Calculated properties

[ωB97X-D3(BJ)] TS for gas-phase activation of HI by Ir(CH2CHCH2)(CO)2 via oxidative addition to form IrH(CH2CHCH2)I(CO)2, singlet reaction channel: distance between the I and H atoms of the bond being broken = 1.76 angstrom, Mayer bond order (MBO) of the I–H bond being broken = 0.68, incipient Ir–I bond distance = 3.16 angstrom, Mayer bond order of the forming Ir-I bond = 0.27, incipient Ir–H bond distance = 1.77 angstrom, Mayer bond order of the forming Ir-H bond = 0.31